Computed values

Y2FeSbO7 in Imma, orthorhombic
functional: r2SCAN+U
net moment: 0.00 μB per atom

TiFeCo2 in Fm-3m, cubic
functional: PBE
volume: 12.3 Å³ per atom

Mg3In2O6 in C2/m, monoclinic
functional: r²SCAN
volume: 11.3 Å³ per atom

Be3As2 in P63/mmc, hexagonal
functional: r2SCAN+rVV10
calculated band gap: 1.26 eV

CoRuAs4 in P2/m, monoclinic
functional: r²SCAN
energy of formation: -0.34 eV per atom

CaIBr in F-43m, cubic
functional: r2SCAN+rVV10
volume: 38.0 Å³ per atom

double perovskite Pb2MgTeO6 in Fm-3m, cubic
functional: PBE
net moment: 0.00 μB per atom

Ag5SbTe4 in Cmc21, orthorhombic
functional: HSE06
calculated least direct gap: 0.64 eV